First-principles data

TiTaWAl [F-43m] by PBEsol → lowest Γ-point phonon frequency excluding acoustic modes (imaginary reported as negative) 148.6 cm^-1
AgCuF6 [P312], +3.6% shear strain between [11-20] and [1-100] by PBEsol → lowest Γ-point phonon frequency excluding acoustic modes (imaginary reported as negative) 131.2 cm^-1
Cu2IrMg intermetallic [No. 123] by PET-OMAD-S (machine-learned potential) → lowest Γ-point phonon frequency excluding acoustic modes (imaginary reported as negative) 148.6 cm^-1
WRuCoPt intermetallic [No. 47] by PET-OMat-S (machine-learned potential) → lowest Γ-point phonon frequency excluding acoustic modes (imaginary reported as negative) 50.99 cm^-1
In2MnCdF6 [Fm-3m] by HSE06 (remark: not the ground state) → lowest Γ-point phonon frequency excluding acoustic modes (imaginary reported as negative) -61.15 cm^-1
zirconium ditelluride [No. 166] by vdW-DF3-opt1 → lowest Γ-point phonon frequency excluding acoustic modes (imaginary reported as negative) 98.04 cm^-1
NiAgAl2 intermetallic [No. 160] by PBEsol → lowest Γ-point phonon frequency excluding acoustic modes (imaginary reported as negative) 79.17 cm^-1
Ti2Sn intermetallic [No. 139] by HSE06 → lowest Γ-point phonon frequency excluding acoustic modes (imaginary reported as negative) 192.5 cm^-1